crystal, case, theory, remark, energy of mixing from WSe2 and WS2 as such sheets [meV/atom]
W3SeS5, sheet, PET-OMat-S (machine-learned potential), doubtful: the cell and its end members may not have kept one structure, -0.968